First-principles data

GW (G₀W₀@HSE06) run on tetragonal barium peroxide (space group I4/mmm, #139), -4.5% biaxial strain in the (110) plane finished: computed band gap Eg = 4.31 eV
r²SCAN+rVV10 run on MgYAl₄ intermetallic (space group Immm, #71) finished: computed band gap Eg = 0.00 eV
r2SCAN run on TiHfSb (space group I4/mmm), on the lattice of TiTaSb finished: computed band gap Eg = 0.00 eV
sX-LDA run on lanthanum aluminum oxide (La₃AlO) (space group Pm3̄m, #221), +3.38% shear strain between [110] and [001] finished: computed band gap Eg = 0.00 eV
PBE0 run on ordered Sr₀.₇₅Ca₀.₂₅Se₂ (space group P2, #3) finished: computed band gap Eg = 2.15 eV
DD-r²SCANH run on potassium chloride (KCl₂) (space group C2/m, #12) finished: computed band gap Eg = 5.27 eV
HSEsol run on SbBN2 (space group P-4m2) finished: computed band gap Eg = 0.00 eV
HSE03 run on ordered Mg₀.₂₅Cd₀.₅Hg₀.₂₅S (space group Amm2, #38) finished: computed band gap Eg = 1.68 eV
SOGGA run on Pd2AuAl3 (space group P4/mmm) finished: computed band gap Eg = 0.00 eV
rev-vdW-DF2 run on TiSiC₂ (space group R3m, #160), at 3 GPa finished: computed band gap Eg = 1.26 eV
HSE06 run on barium calcium lanthanum oxide (BaCaLa₂O₅) (space group Immm, #71) finished: computed band gap Eg = 3.83 eV
HSE06 run on titanium tin telluride (TiSnTe₄) (space group P3m1, #156), +1.5% biaxial strain in the (0001) plane finished: computed band gap Eg = 0.00 eV
v2-sregTM run on ZnTaVO6 (space group P1) finished: computed band gap Eg = 2.66 eV
HSE06 run on iron rhodium cobalt silicide (FeRhCoSi) (space group F4̄3m, #216) finished: computed band gap Eg = 0.00 eV
HISS+SOC run on InAl₃AsBi₃ (space group Amm2, #38) (remark: doubtful: the gap is so narrow that the bands may be crossed or inverted) finished: computed band gap Eg = 0.12 eV
HSE06 run on In₃N₂P (space group P3m1, #156), +3% uniaxial strain along [11-20], other dimensions held finished: computed band gap Eg = 0.00 eV
r²SCAN+rVV10+SOC run on LaCuAl intermetallic (space group P6̄2m, #189) finished: computed band gap Eg = 0.00 eV
HSE06 run on tin diselenide (space group P2₁, #4) finished: computed band gap Eg = 1.90 eV; vs lab value: SnSe2 (P-3m1): band gap 1.0 eV
r²SCAN+D3(BJ) run on boron monoselenide (space group R3̄m, #166), at 0.5 GPa finished: computed band gap Eg = 1.99 eV
optB88-vdW run on BiScSb2S6 (space group R3m) finished: computed band gap Eg = 0.86 eV
HSE06 run on Ag₂MgGeTe₄ (space group I4̄2m, #121), on the lattice of K2MgGeTe4 finished: computed band gap Eg = 0.39 eV
WC run on B1 sodium bromide finished: computed band gap Eg = 4.07 eV; vs lab value: band gap 7.5 eV (rock-salt, approximate)
HSE06 run on Zn₆S₃TeSe₂ (space group C2, #5) finished: computed band gap Eg = 2.45 eV
r2SCAN run on sodium osmium fluoride (NaOsF₆) (space group R3̄m, #166) finished: computed band gap Eg = 1.95 eV